* low-cristobalite SiO2(101) (single-silanol coverage: 4.9 nm⁻²), band of the Hf-O stretch of OH bonded to Al and Hf (mixed with the Al-O stretch of OH bonded to Al and Hf; one mode per cell) at the reacting site after the step Hf-O-H* + AlMe3 → Hf-O-AlMe2* + CH4 (earlier: HfCl4 binds at O-H and loses Cl as HCl, then H2O replaces the grafted group's Cl with OH, releasing HCl (three times)), 1.6 nm² cell: rev-vdW-DF2 (remark: not checked against measurements; the product may have lower forms) IIR per cell (E ⊥ surface) 0.8 km/mol
* α-quartz GeO2, Hf–Si complex (HfGe–SiGe), charge 0, C1 symmetry, local vibrational mode: the 9th highest of 9, in a phonon gap: r2SCAN fractional contribution to the kinetic energy of the mode from one oxygen atom located 1.61 Å from the defect silicon 0.24, kinetic energy distribution (KED) fraction for the Si atom in the defect 0.17, fractional contribution to the kinetic energy of the mode from one oxygen atom located 1.64 Å from the defect silicon 0.12, fractional contribution to the kinetic energy of the mode from one oxygen atom located 1.62 Å from the defect silicon 0.11, mode kinetic energy fraction on the top contributor of 3 nearby Ge atoms 0.09, fractional contribution to the kinetic energy of the mode from one oxygen atom located 1.63 Å from the defect silicon 0.06
* monoclinic Ga2O3, Hf–Li complex (HfGa–LiGa), charge +1, spin 1, on the Ga site with 4 O at a mean 1.84 Å and the Ga site with 6 O at a mean 2.00 Å, about C1 symmetry, nucleus: O with 3 Ga at 1.86 to 2.00 Å, 4.95 Å from the atom with the most spin: r2SCAN on HSE06 geometries electric quadrupole interaction constant eQV_zz/h of O-17 3.14 MHz, N↑ − N↓ in the atom's Voronoi cell 0.151 electrons
* Ir(111), with a quarter layer of O in fcc hollows (2×2), C atom (in C3CoNO4; bonded to O, and to O and Ir of the surface) of reacted Co(CO)3(NO) (split into C2CoNO3 (on Ir) and CO (on Ir and O)), coverage 0.98 per nm²: r2SCAN ΔSCF on r2SCAN+rVV10 geometries (remark: its lab check passed, but had no case like this; other products may be lower) C 1s core-level binding energy relative to EF (calibrated against one experimental peak) 286.54 eV
* HfSiO4 (I41/amd, no. 141), Al–Y complex (AlSi–YHf), charge -1, spin 1/2, about Cs symmetry, nucleus: Hf with 8 O at 2.02 to 2.30 Å, 4.47 Å from the atom with the most spin: HSE06 (remark: the isotropic part lacks core polarization) A_iso(¹⁷⁷Hf) -1.47 MHz, ¹⁷⁷Hf anisotropic hyperfine parameter b (A∥ = a + 2b) -0.05 MHz
* In-Ga-O in the amorphous phase (In:Ga at. ratio 1:5), Ga atom (bonded to 4 O; 3.83 Å from the defect) at an O vacancy holding two H (charge +2; as one H on metal and a hydroxyl; the missing O was bonded to 3 Ga; nearest metals Ga at 1.8 Å, Ga at 2.1 Å, Ga at 2.1 Å, Ga at 3.1 Å and Ga at 3.6 Å): LAK on r2SCAN geometries (remark: such values missed their lab check; a learned potential made the glass) nuclear quadrupole coupling constant C_Q of ⁷¹Ga -18.9 MHz
* one Hf atom replacing one Si atom 5.6 Å under the Si-terminated (021) face of ZrSi2, axes c < a < b, Hf relaxes off the site: rev-vdW-DF2 height h of Hf above the top atoms of the bare surface -5.92 Å, Hf offset from the lattice site 0.94 Å, shortest d(Hf–Si) 2.79 Å, shortest d(Hf–Zr) 2.82 Å, Bader effective charge of Hf 0.79 e, maximum atomic displacement d_max in the host 0.43 Å
* RhSi (Pnma, no. 62), interstitial He diffusion, on the way He takes a site of Si and pushes that atom out, in the fastest direction, along [010]: PBEsol + harmonic transition-state theory on rescaled r2SCAN geometries and vibrations (remark: not checked against measurements) log₁₀ D (D in m²/s) at 100 °C -19.5, log₁₀ D (D in m²/s) at 400 °C -13.5, log₁₀ D (D in m²/s) at 800 °C -10.6, diffusion activation energy Q (from the slope of the Arrhenius plot at 400 °C) 1.01 eV, common logarithm of the diffusion frequency factor D₀ in m²/s at 400 °C -5.9
* Co at the grain boundary of a Σ7 (321)[-111] symmetric tilt bicrystal of fcc Cu, substituting for Cu, 4.18 solute atoms per nm²: r2SCAN + Landauer transport (remark: this method missed its lab check on pure metals' clean boundaries; the solute hardly binds there; the solute's site lies off the boundary plane; the functionals differ widely on the added resistance; what a magnetic solute adds depends strongly on the functional; may not be converged) excess specific resistance relative to the clean boundary 0.096 fΩ m², Sharvin-corrected specific resistance 0.252 fΩ m², average electron reflection coefficient 22.4 %, Landauer G/A 0.8874 ×10¹⁵ S/m²
* gaseous GeHI3, name: triiodogermane: G0W0@ωB97X-D3(BJ)//ωB97X-D3(BJ) ionization energy of occupied level 1, counted from the highest, degenerate levels grouped 9.7 eV, ionization energy of occupied level 2, counted from the highest, degenerate levels grouped 9.9 eV, ionization energy of occupied level 3, counted from the highest, degenerate levels grouped 10.2 eV, ionization energy of occupied level 4, counted from the highest, degenerate levels grouped 10.4 eV, ionization energy of occupied level 5, counted from the highest, degenerate levels grouped 12.2 eV, ionization energy of occupied level 6, counted from the highest, degenerate levels grouped 13.2 eV
* polar orthorhombic (Pca21) Hf0.5Zr0.5O2 with Ce on 12.5% of the cation sites, (111) film at +2% biaxial strain, one quasi-random Hf14Zr14Ce4O64 cell, uniform polarization reversal through the tetragonal structure: r2SCAN+rVV10 (remark: this method missed its lab check; real films switch at far lower fields) theoretical intrinsic coercivity from the steepest slope of the polarization-reversal path, forward 8.2 MV/cm, theoretical intrinsic coercivity from the steepest slope of the polarization-reversal path, backward 7.5 MV/cm
* gas-phase dissociative electron attachment e⁻ + Y(NH2)(NMe2)2 → Y(NMe2)2⁻ + NH2: B2GP-PLYP-D3(BJ)//ωB97X-D3(BJ) (remark: not checked against measurements) thermochemical threshold at 0 K 3.42 eV
* an intermediate of the gas-phase ligand exchange ReF6 + AlCl3 → ReClF5 + AlCl2F, doublet, with both the old and the new bonds: PW6B95-D3(BJ)//ωB97X-D3(BJ) (remark: not checked against measurements; strong spin-orbit coupling is left out) relative enthalpy at 298 K (vs. separated reactants) -33.5 kJ/mol
* Ga-Zn-O in the amorphous phase (Ga:Zn at. ratio 2:1), O atom (bonded to 2 Ga and 1 Zn; 3.48 Å from the defect) at interstitial H (charge -1; as a hydroxyl; nearest metals Zn at 2.2 Å, Zn at 2.5 Å, Ga at 2.5 Å, Ga at 2.7 Å and Ga at 2.7 Å): r2SCAN (remark: not checked against measurements; a learned potential made the glass; the structure isn't a minimum in HSE06; metals trap two of the electrons; includes a lasting rearrangement of the glass; without the cell's charged background, about 0.2 eV higher per unit of positive charge; with the core hole its sign may differ) initial-state O 1s core-level binding energy shift relative to the O average in the defect-free film 0.17 eV, initial-state ΔBE(O 1s) vs. the same atom without the defect -0.11 eV
* the gas-phase ion-pair formation e⁻ + YEt2(OH) → YEt2⁺ + OH⁻ + e⁻: B2GP-PLYP-D3(BJ)//ωB97X-D3(BJ) (remark: not checked against measurements) thermochemical threshold at 0 K 8.94 eV
* gaseous AlMe2(OMe), name: methoxodimethylaluminium: G0W0@ωB97X-D3(BJ)//ωB97X-D3(BJ) (remark: not checked against measurements) ionization energy of occupied level 2, counted from the highest, degenerate levels grouped 10.7 eV, ionization energy of occupied level 3, counted from the highest, degenerate levels grouped 11.0 eV, ionization energy of occupied level 4, counted from the highest, degenerate levels grouped 12.3 eV, ionization energy of occupied level 5, counted from the highest, degenerate levels grouped 13.8 eV, ionization energy of occupied level 6, counted from the highest, degenerate levels grouped 14.0 eV, ionization energy of occupied level 7, counted from the highest, degenerate levels grouped 15.1 eV
* SiHI2 adsorbed on Ru/Si-terminated CsCl-type RuSi(110) precovered with 14.4 F per nm², 0.97 nm² cell: rev-vdW-DF2 (remark: the surface itself rearranges; the layer rearranges into a lower form than its reference; an adsorbed state may be short-lived; the layer has a lower arrangement that the search missed; the search may have missed a lower arrangement of the layer; may include a further rebuilding of the surface; the layer is metastable) q_ads (Bader) 0.47 e, change in surface work function after adsorption -1.00 eV, ω_max of the adsorbate (harmonic) 2233 cm⁻¹
* 4H-SiC (P63mc, no. 186), Si-site Pd (PdSi), 4H polytype, charge -2, spin 1, on the hexagonal site of Si, about C3v symmetry, nucleus: C with 4 Si at 1.87 to 1.91 Å, 4.8 Å from the atom with the most spin, mean of 3 alike: r2SCAN on HSE06 geometries (remark: the ground state is unsure; in a test radical the isotropic part was over 25% off the all-electron value) isotropic HFCC for ¹³C 2.83 MHz, ¹³C anisotropic hyperfine parameter b (A∥ = a + 2b) 0.61 MHz
* atomic H adsorbed on Ru(10-15) precovered with 2.4 ethylbenzene per nm², 1.69 nm² cell, PhEt: ethylbenzene: r2SCAN+rVV10//rev-vdW-DF2 (remark: the same calculation in rev-vdW-DF2 missed its lab check on clean surfaces; the clean surface's cell may differ in width) ΔΔE_ads vs. clean surface (positive = weaker binding) 0.01 eV
* amorphous In-Ga-Zn oxide (In:Ga:Zn = 3:2:1), In atom (bonded to 6 O; 3.84 Å from the defect) at an O vacancy holding one H (charge -1; as H on metal; the missing O was bonded to 2 In and 1 Ga; nearest metals Ga at 1.7 Å, In at 1.8 Å, In at 2.2 Å, Ga at 3.1 Å and Ga at 3.4 Å): r2SCAN (remark: such values missed their lab check, which had only other elements; a learned potential made the glass; it may ionize in a larger cell; metals trap two of the electrons, and in HSE06 such forms are almost never as stable as charge +1) C_Q(¹¹⁵In) -131 MHz, quadrupole asymmetry parameter η 0.33
* HfZrO4 (Pc, no. 7), Sr–vacancy complex (SrHf–VO), polar orthorhombic phase, Hf and Zr in alternate (001) planes, charge +1, spin 1/2, on the O site with 2 Hf and 1 Zr at a mean 2.11 Å, about C1 symmetry, nucleus: Hf with 8 O at 2.05 to 2.83 Å, 2.83 Å from the atom with the most spin: PBEsol on HSE06 geometries (remark: this charge is never the stable one; the isotropic part lacks core polarization) A_iso(¹⁷⁷Hf) -7.43 MHz, ¹⁷⁷Hf anisotropic hyperfine parameter b (A∥ = a + 2b) -0.30 MHz
* NbSi2 (P6222, no. 180), Sb diffusing by the vacancy mechanism, on Si's site, paired with a vacancy of Si: RPBE on r2SCAN geometries (remark: the same calculation in r2SCAN missed its lab check) extrinsic diffusion activation energy (fixed vacancy concentration) 0.51 eV
* In-Zn-O in the amorphous phase (In:Zn at. ratio 1:2), Zn atom (bonded to 4 O at 1.94 to 2.17 Å), defect-free, quenched sample 3: LAK on r2SCAN geometries (remark: such values missed their lab check; a learned potential made the glass) ⁶⁷Zn quadrupole coupling constant (C_Q) 22.6 MHz
* MoOCl3 on the (110) surface of molybdenum precovered with 8.0 chlorine atoms per nm², 1.12 nm² cell: rev-vdW-DF2 (remark: this method missed its lab check on clean surfaces; the layer rearranges into a higher form than its reference, and a lower one may exist) surface binding energy of the adsorbate, Eb (negative if bound) -1.01 eV